Computed values

## Be<sub>9</sub>Al<sub>22</sub>Si<sub>9</sub>As<sub>40</sub> (P2)
hybrid DFT (HSE06) results
calculated E<sub>gap</sub> with SO coupling: 0.80 eV
ρ<sub>calc</sub>: 3.86 g cm⁻³
formation energy with respect to competing phases: 34 meV/atom

## AgIn8GaAl6O24 (P3m1)
r2SCANh results
calculated E<sub>gap</sub> with SO coupling: 1.36 eV
ρ<sub>calc</sub>: 6.14 g cm⁻³
formation energy with respect to competing phases: 81 meV/atom

## Tl<sub>4</sub>Sr<sub>8</sub>Nb<sub>11</sub>MoO<sub>39</sub>N (P1)
r2SCANh results
calculated E<sub>gap</sub> with SO coupling: 1.97 eV
ρ<sub>calc</sub>: 5.81 g cm⁻³
formation energy with respect to competing phases: 42 meV/atom

## K<sub>3</sub>Zn<sub>4</sub>InF<sub>12</sub> (Im-3m)
hybrid DFT (HSE06) results
calculated E<sub>gap</sub> with SO coupling: 5.05 eV